Computed values

Rb5Li4CuMg2Zn3TeS9 (space group Imm2); r²SCAN+rVV10; shear modulus 18 GPa; modulus of elasticity 47 GPa
ScSbSe3 (space group R3m, rhombohedral), H at an interstitial site; the study of a defect (r²SCAN+rVV10, against HSE06's band edges); defect formation enthalpy at mid-gap EF under the growth conditions most favourable to the defect 1.50 eV
Lu6Y6Ni2CuGa3Ge6 (space group P21/m); GGA-PBEsol; net magnetic moment μ 0.00 Bohr magnetons per atom
Bi2GeTe4(0001) surface (space group R-3m, rhombohedral); r²SCAN+rVV10; surface energy per unit area 0.15 J/m²